When Ta2MoSi2C5 (space group P3m1) (P3m1 order with 21% unlike pairs) is calculated with HSE06 (remark: doubtful: it includes the strain energy of another functional's geometry), the energy relative to the P3m1 order with 43% unlike pairs is -29.93 meV/atom.